DFT results

## gas-phase reaction of InF3 with (CH3)2NNH2 to form In(CH3N(CH3)NH)F2 by proton transfer and HF elimination
collision-limit rate theory on ωB97M-V//ωB97X-D3(BJ) results
remark: this method missed its lab check on rates; no saddle was found, and the real rate may be far lower; the pair may be trapped as a complex
log10 of an upper bound on the rate constant in cm³ molecule⁻¹ s⁻¹ (100 °C, high-pressure limit): -12.4
log10 of an upper bound on the rate constant in cm³ molecule⁻¹ s⁻¹ (200 °C, high-pressure limit): -12.0
log10 of an upper bound on the rate constant in cm³ molecule⁻¹ s⁻¹ (300 °C, high-pressure limit): -11.7
log10 of an upper bound on the rate constant in cm³ molecule⁻¹ s⁻¹ (400 °C, high-pressure limit): -11.5